Calculated properties

## Si vacancy near the interface of SiO$_{2}$ on the polar faces of 4H-SiC (model 4), 1.3 Å into the 4H-SiC from interface 2, the C face, (000-1), of 4H-SiC against SiO2, at a site bonded to 4 C
r²SCAN results
remark: one site in one model; a metastable level in HSE06; the defect moves or rebonds away from this site; includes a wider rearrangement of the stack; its rebonding leaves an atom further out short of a bond; not converged with the cell's size; the same calculation in HSE06 missed its lab check
transition level above valence band of 4H-SiC (+1/0): 2.25 eV

## carbon interstitial (C_i) in the vicinity of the Al$_{2}$O$_{3}$–4H-SiC(0001) interface, 3.6 Å into the 4H-SiC from interface 2, the C face, (000-1), of 4H-SiC against Al2O3, bonded to 1 C + 3 Si at charge +2, bonded to 1 C + 3 Si at charge -2
HISS results
remark: one site in one model; a metastable level in HSE06; includes a wider rearrangement of the stack; not converged with the cell's size; the same calculation in HSE06 missed its lab check
transition level above valence band of 4H-SiC (+2/+1): 1.56 eV
transition level above valence band of 4H-SiC (+1/0): 1.11 eV